Y$_6$AlSb$_2$ (P-62m)
functional: r2SCAN+SOC
density of states within about 0.2 eV of the Fermi level: 1.268 states/eV per atom

AlCu (P2$_1$/m)
functional: DFT (r2SCAN)
density of states within about 0.2 eV of the Fermi level: 0.242 states/eV per atom
mean Fermi velocity: 10.27 10⁵ m/s

CaCo$_4$In$_6$ (001) surface (I-42m), 14.3 Å thick film
functional: DFT (r2SCAN)
density of states within about 0.2 eV of the Fermi level: 0.490 states/eV per atom
spin polarisation near the Fermi level: 13.44 %
largest spin moment on one atom: 1.818 μB

Hf$_3$Cu$_4$Si$_2$ (10-10) surface (P-62m), 16.2 Å thick film
functional: DFT (PBEsol)
density of states within about 0.2 eV of the Fermi level: 0.489 states/eV per atom

RuIr$_3$ (10-10) surface (P6$_3$/mmc), 9.4 Å thick film
functional: optB88-vdW
density of states within about 0.2 eV of the Fermi level: 1.373 states/eV per atom

Zr4AuIn3 (P4/mmm), (110) surface, 6.6 Å film
functional: DFT (r2SCAN)
remark: doubtful
density of states within about 0.2 eV of the Fermi level: 0.909 states/eV per atom

Hf$_2$As (10-10) surface (P-62m), 12.5 Å thick film
functional: HSE12
density of states within about 0.2 eV of the Fermi level: 0.390 states/eV per atom

Mg$_3$WRh$_4$ (I4/mmm)
functional: DFT (PBEsol)
density of states within about 0.2 eV of the Fermi level: 0.313 states/eV per atom
shear modulus (Hill average): 84.28 GPa
Young's modulus (Hill average): 215.8 GPa
elastic constant C11: 301.3 GPa
elastic constant C12: 93.70 GPa
elastic constant C13: 116.2 GPa

AgCo$_2$NiF$_8$, (010) slab, ≈10-Å-thick layer with the outermost F substituted by Br, indices in the ordered crystal's lattice basis
functional: DFT (r2SCAN)
density of states within about 0.2 eV of the Fermi level: 0.333 states/eV per atom
spin polarisation near the Fermi level: -72.85 %
largest spin moment on one atom: 2.913 μB

Au$_5$Al (10-10) surface (P-62m), 4.3 Å thick film
functional: HSE12s
remark: doubtful
density of states within about 0.2 eV of the Fermi level: 0.258 states/eV per atom

TiRu2Ni3Al4, (110) film, about 8 Å thick, with Ag for the outermost Al
functional: hybrid DFT (HSE06)
density of states within about 0.2 eV of the Fermi level: 0.407 states/eV per atom

NbVRu2 (P4/mmm), (110) surface, 8.2 Å film
functional: DFT (r2SCAN)
density of states within about 0.2 eV of the Fermi level: 0.984 states/eV per atom